First-principles data

Calculations on the gas-phase reaction Hf(MeCp)2(CH3)2 + SiF(OH)(OSiH3)2 → Hf(OSiF(OSiH3)2)(MeCp)2(CH3) + CH4 (second reactant: a molecular model of a silanol beside a fluoride; surface modeled: silica) with r²SCAN-D4//ωB97X-D3(BJ) (remark: not checked against measurements) yield an enthalpy of the singlet transition state relative to the separated reactants at 298 K of -1.5 kJ mol⁻¹.
With r²SCAN-D4//ωB97X-D3(BJ), we obtain for the gas-phase ligand exchange ReF6 + SiH2Cl2 → ReHF5 + SiHCl2F (remark: not checked against measurements; strong spin-orbit coupling is left out) a 298 K activation enthalpy for the doublet channel measured from the separated-reactant asymptote of 70.3 kJ mol⁻¹.
Calculations on the gas-phase proton-transfer reaction SiHCl3 + PH3 → PH2SiHCl2 + HCl with CCSD(T)//ωB97X-D3(BJ) (remark: the same calculation in ωB97M-V missed its lab check on activation energies) yield an enthalpy of the singlet transition state relative to the separated reactants at 298 K of 173.0 kJ mol⁻¹.
Calculations on the gas-phase proton-transfer reaction Si(CH3)4 + CH3CH2OH → Si(CH3)3(OCH2CH3) + CH4 with CCSD(T)//ωB97X-D3(BJ) (remark: the same calculation in ωB97M-V missed its lab check on activation energies) yield an enthalpy of the singlet transition state relative to the separated reactants at 298 K of 188.5 kJ mol⁻¹.